First-principles data

## amorphous InGaZnO4 with a low mass density of 4.75 g cm⁻³, Ga atom (bonded to 4 O at 1.84 to 1.91 Å), sample 3, generated by quenching, no defect introduced
HSE06 on r2SCAN geometries results
remark: such values missed their lab check; a learned potential made the glass
⁷¹Ga quadrupole coupling C_Q (eQV_zz/h): 21.8 MHz

## amorphous gallium zinc oxide with an atomic Ga:Zn ratio of 2:1, Ga atom (bonded to 4 O at 1.83 to 1.92 Å) (the lower in coupling of 2 such), sample 1, generated by quenching, no defect introduced
HSE06 on r2SCAN geometries results
remark: such values missed their lab check; a learned potential made the glass
⁷¹Ga quadrupole coupling C_Q (eQV_zz/h): 14.8 MHz